1. HfO<sub>2</sub> (monoclinic, (001) orientation) on SiO<sub>2</sub> (amorphous), O atom (bonded to 1 Si at 1.62 Å and 2 Hf at 2.08 to 2.52 Å; 2.8 Å from the defect's centre; 0.2 Å into the monoclinic HfO2 from the interface) at an O vacancy (charge -1; spin moment 1 μB; 0.6 Å into the amorphous SiO2 from the interface) in a stack: PBEsol ΔSCF on HSE06 geometries (remark: atoms' shifts narrowly missed their lab check; one small model of the interface) initial-state O 1s binding-energy shift with respect to the mean peak position inside the monoclinic HfO<sub>2</sub> without the defect -0.53 eV, final-state contribution to the O 1s core-level shift relative to the average line inside defect-free monoclinic HfO<sub>2</sub> 0.53 eV
2. α-cristobalite SiO2(101) with 4.9 single silanols per nm², O atom (in C3H11AlNO3; bonded to O and Al; accepting an H bond from O) of the adsorbed product of the step O-AlH2(NMe3)* + O3 → O-AlH(NMe3)(OOOH)* (earlier: AlH3(NMe3) binds at O-H and loses H as H2), coverage 0.61 per nm²: r2SCAN ΔSCF on r2SCAN+rVV10 geometries (remark: its lab check passed, but had no case like this; the product may have lower forms) O 1s BE shift from the substrate line (initial-state part only) 1.32 eV
3. amorphous Al2O3 on amorphous InGa3Zn2O8, O atom (bonded to 1 H at 1.00 Å, 1 Ga at 1.84 Å and 1 Zn at 2.02 Å; bonded to the added H; 0.7 Å into the amorphous InGa3Zn2O8 from the interface) at N on O's site with added H (charge +4; spin moment 2 μB; 0.4 Å into the amorphous InGa3Zn2O8 from the interface) in a stack: PBEsol ΔSCF on HSE06 geometries (remark: atoms' shifts narrowly missed their lab check; one small model of the interface; includes a wider rearrangement of the stack; an unsure alignment) initial-state part of the defect-induced O 1s BE shift (same atom, with vs. without the defect) 1.11 eV, core-hole screening contribution to the O 1s shift with respect to the same atom in the absence of the defect 0.67 eV
4. hydroxylated hexagonal La2O3(0001), with 10.0 OH per nm², surface O atom (bonded to 3 La, and to B of the adsorbate; 0.8 Å below the adsorbate-free surface's top heavy atom) beside reacted B2H6 (rearranged), coverage 0.83 per nm²: r2SCAN ΔSCF on r2SCAN+rVV10 geometries (remark: its lab check passed, but had no case like this; one of several forms of this termination; the surface is metastable, as it has a lower form; the substrate's O line converged slowly; other products may be lower) O 1s BE shift from the substrate line (initial-state part only) 0.88 eV